First-principles data

ZnAgCa [C2/m, no. 12] by r²SCAN => 46 component of the elastic stiffness tensor in Voigt notation 6.5 GPa
MoHfAs [P6̄2m, no. 189] by r²SCAN => 11 component of the elastic stiffness tensor in Voigt notation 332 GPa, 12 component of the elastic stiffness tensor in Voigt notation 147 GPa, 13 component of the elastic stiffness tensor in Voigt notation 124 GPa, 33 component of the elastic stiffness tensor in Voigt notation 316 GPa, 44 component of the elastic stiffness tensor in Voigt notation 125 GPa